entrance-channel complex of the gas-phase WF6 + SiH(NH2)3 → WHF5 + SiF(NH2)3 reaction, singlet; second reactant: a molecular model of a hydride on nitride; surface modeled: silicon nitride; r²SCAN-D4//ωB97X-D3(BJ) (remark: not checked against measurements); relative enthalpy ΔH at 298 K (isolated reactants taken as zero): -41.5 kJ mol⁻¹
hafnium nickel silicide Hf3Ni2Si3 (Cmcm, orthorhombic), r2SCAN-relaxed structure, a < b < c; r²SCAN + Boltzmann transport with a constant mean free path (remark: this method missed its lab check); apparent carrier density 1/(e·abs(⟨RH⟩)) at 295 K: 2.60 ×10²² cm⁻³; 295 K Hall mobility per nm of MFP: 1.30 cm2/V·s
amorphous Al2O3 with 7.2 OH per nm², reaction [C6H4N3]* + MoCl5 → Cl* + [C6H4N3]MoCl4 at a full inhibitor layer of benzotriazole (bound by benzotriazole + OH* → C6H4N3* + H2O; 3.6 per nm²), 1.11 nm² cell; rev-vdW-DF2//r²SCAN+rVV10 (remark: not checked against measurements; from a constrained structure, not a true saddle; one patch of a glass that a learned potential made; the slab has a lower form); apparent barrier (transition state vs. separated reactants): 1.66 eV; transition-state energy relative to the adsorbed state: 2.19 eV
an isolated pair of neutral H and V atoms, lowest electronic state found, head-on collision, by centre-of-mass energy; scalar-relativistic PBE0 (remark: not checked against measurements); minimum interatomic separation R_min in a collision at 1000 eV: 0.1444 Å; minimum interatomic separation R_min in a collision at 3000 eV: 0.0697 Å
low-cristobalite SiO2(101) (single-silanol coverage: 4.9 nm⁻²), band of the symmetric C-H stretch of CH3 bonded to N (4 modes per cell) at the reacting site after the step O-H* + SiMe2(NMe2)2 → O-SiMe(NMe2)2* + CH4, cell area 1.6 nm²; r²SCAN+rVV10 (remark: such values missed their lab check in r2SCAN+rVV10; the product may have lower forms); harmonic freq. (intensity-weighted avg.): 2960 1/cm; anharmonic wavenumber estimated from a Morse potential: 2831 1/cm; harmonic wavenumber ν̃ of the deuterated analogue (D instead of H): 2129 1/cm
PBr2⁺ + F + 2e⁻ channel in electron ionization of gaseous PFBr2; ωB97M-V//ωB97X-D3(BJ) (remark: not checked against measurements); thermodynamic threshold (T = 0 K): 13.31 eV
pristine β-Si3N4(0001), C atom (in CH3; bonded to 3 H, and to Si of the surface) of reacted CH4 (split into CH3 (on Si) and H (on N)), coverage 0.67 × 10¹⁴ cm⁻²; PBEsol ΔSCF on r²SCAN+rVV10 geometries (remark: not checked against measurements; the surface is metastable, as it has a lower form; other products may be lower); C 1s CLS relative to C coordinated to 4 H in an isolated CH4 molecule: -1.67 eV
tungsten boride W2B (I4/mcm, tetragonal), r²SCAN geometry; PBEsol (remark: the lattice has imaginary phonons at 295 K in one or more functionals); Sharvin conductance per unit area through the (001) plane: 1.03 ×10¹⁵ S/m²; Sharvin conductance per unit area through the (100) plane: 0.877 ×10¹⁵ S/m²; Sharvin conductance per unit area through the (110) plane: 0.904 ×10¹⁵ S/m²; Sharvin conductance per unit area through the (101) plane: 0.975 ×10¹⁵ S/m²; Sharvin conductance per unit area through the (111) plane: 0.959 ×10¹⁵ S/m²